First-principles data

With HSE06, we obtain for CaMg₂Al₂N₄ [Cm] a lowest photon energy hν with α ≥ 10 μm⁻¹ of 4.748 eV, a reflectance (589 nm) of 13.03 %, a n at 589 nm of 2.130, an extinction coefficient k at 589 nm of 0.000, a n at 193 nm of 2.627 and an extinction coefficient k at 193 nm of 1.022. With PBE0, we obtain for Al4TeSeS2 [Cm] a lowest photon energy hν with α ≥ 10 μm⁻¹ of 3.894 eV, a reflectance (589 nm) of 18.47 %, a n at 589 nm of 2.507, an extinction coefficient k at 589 nm of 0.000, a n at 193 nm of 3.235 and an extinction coefficient k at 193 nm of 2.052.